## orthorhombic ordered FeCoPd2As1.5P0.5 (space group Fmm2)
PBEsol results
bulk modulus: 189 GPa

## monoclinic ordered Al0.5In0.5VO4 (space group C2/m)
MACE-MPA-0 (machine-learned potential) results
bulk modulus: 88 GPa

## Ta4GeSi (space group P4/mcc)
PET-OMat-S (machine-learned potential) results
bulk modulus: 204 GPa

## Ta2WMo (space group P4mm)
PET-OMAD-S (machine-learned potential) results
bulk modulus: 221 GPa

## monoclinic Ge4Pt2TaZr3 (space group Cm)
SevenNet-0 (machine-learned potential) results
bulk modulus: 134 GPa

## orthorhombic CoHfZr2 (space group Cmc2_1)
SevenNet-l3i5 (machine-learned potential) results
bulk modulus: 105 GPa

## cubic ordered IrRhZnAl0.25In0.75 (space group P-43m)
r2SCAN results
bulk modulus: 204 GPa

## monoclinic ordered Ga0.5Al0.375In0.125As0.75Sb0.25 (space group Cm)
PET-MAD-S 1.6 (machine-learned potential) results
bulk modulus: 60 GPa

## trigonal Co3IrNi2 (space group P3m1)
PET-OMat-S (machine-learned potential) results
bulk modulus: 196 GPa

## tetragonal ordered Mg0.5Hg0.5PbP2 (space group I-4)
PET-OMAD-S+D3(BJ) (machine-learned potential) results
bulk modulus: 58 GPa

## ZrSe2 (space group C2/m)
PBEsol results
bulk modulus: 87 GPa

## Rb2AlGaSe3S (space group P1)
r2SCAN results
bulk modulus: 16 GPa